Computed values

ScF3(100) at its sixfold site, reaction Sc* + 3 F* → Sc vacancy + ScF3(g) at a top Sc atom (originally bonded to 6 F), 1.62 nm² cell | rev-vdW-DF2//r2SCAN+rVV10 (remark: not checked against measurements; includes a rearrangement of the surface; the vacancy's form may be peculiar to r2SCAN+rVV10) | desorption energy of the etch product: 4.35 eV
gaseous SiMe(OSiMe3), name: methyl(trimethylsiloxo)silicon | ωB97M-V//ωB97X-D3(BJ) (remark: not checked against measurements) | adiabatic electron affinity: 0.10 eV
reaction Rh(hfac)* + O* → Rh(CF3C(O)CC(CF3)O)* + OH* on Rh(211), hfac: hexafluoroacetylacetonate | harmonic transition-state theory on optB88-vdW//rev-vdW-DF2 (remark: the same calculation in rev-vdW-DF2 missed its lab check on barriers) | log10 of the forward rate constant in s⁻¹ (200 °C, per site at unit coverages): -7.0 | log10 of the forward rate constant in s⁻¹ (300 °C, per site at unit coverages): -3.5 | log10 of the forward rate constant in s⁻¹ (400 °C, per site at unit coverages): -1.0 | log10 of the backward rate constant in s⁻¹ (300 °C, per site at unit coverages): -4.7
AlN [No. 186], twin-like I3 (T2) stacking fault on (0001) planes | PBEsol on r2SCAN geometries | step in an electron's potential energy across the fault (going towards the cation face): -0.548 eV
0.25 ML O(fcc)/Ir(111)-(2×2), Br atom (bonded to Br, and to Ir of the surface) of intact adsorbed Br2, adsorbate coverage of 0.98 per nm² | RPBE ΔSCF on r2SCAN+rVV10 geometries (remark: not checked against measurements; at best metastable, as a reacted form is lower) | core-level Br 3d5/2 binding-energy shift (relative to Br bonded to Br in gaseous Br2, after adding the adsorbate-free surface's work function): -3.01 eV
gas-phase ligand exchange Cu(Me-amd) + SiH2Cl2 → CuCl + SiH2ClN(C(CH3)(NCH3))(CH3), Me-amd: N,N'-dimethylacetamidinate | r2SCAN-D4//ωB97X-D3(BJ) (remark: not checked against measurements) | reaction enthalpy at 298 K: -51.7 kJ/mol
ordinary Si-Si bond close to the interface of SiO2 with Si0.75Ge0.25(001) coherently strained to Si, 1.6 Å into the Si0.75Ge0.25 from interface 1, total charge 0, reaction: among the atoms of Si-Si + H2O, a step that breaks Si-Si and O-H and forms Si-O, Si-H and Si-O | HISS (remark: one path at one site in one model; not checked against measurements) | reaction energy (final less initial state): 0.32 eV
CH3CH2CH2CH3 adsorbed on N/Ti-terminated TiN(100) | rev-vdW-DF2 | longest C-C bond length within the adsorbate: 1.53 Å
GaN, substitutional Ba impurity at the Ga site | r²SCAN (remark: this charge state isn't settled) | Bader charge of the Ba atom (defect charge +1): 1.40 e
gaseous Ir(NMe2)3, name: tris(dimethylamido)iridium | ωB97X-D3(BJ) | Hirshfeld charge on the Ir atom: 0.19 e | Hirshfeld charge on each dimethylamido ligand: -0.06 e
bare (110) face of tungsten, reaction Hf(OtBu)4 → C16H35HfO4* + H* (by C-H scission; Hf(OtBu)4 = tetrakis(tert-butoxo)hafnium) at a full inhibitor layer of bis(dimethylamino)dimethylsilane (bound by SiMe2(NMe2)2 → SiC4H12N* + C2H6N*; 1.3 per nm²), less one molecule per cell,, slab cell with a surface area of 1.48 nm² | rev-vdW-DF2//r2SCAN+rVV10 (remark: not checked against measurements; crowded by its periodic images) | activation barrier (from the adsorbed state): 0.68 eV
NiAl [No. 221], Mg diffusing by the vacancy mechanism, Al-site species + V_Al pair, chemical-potential range cut off by elemental precipitation or spontaneous vacancies, stability against other compounds not imposed | optB86b-vdW on r2SCAN geometries (remark: the same calculation in r2SCAN missed its lab check; an upper bound; diffusion in real samples may be far faster) | activation energy of diffusion with equilibrium vacancies (Ni-rich): 2.59 eV | activation energy of diffusion with equilibrium vacancies (Al-rich): 3.65 eV